First-principles data

- reaction RhO(Cp)* → Rh(Cp)* + O* on Rh(100): rev-vdW-DF2 (remark: this method puts whole depositions too far uphill; a bond is so stretched that an adsorbate may be little more than its pieces) surface reaction energy ΔE, each adsorbate in its own cell 0.05 eV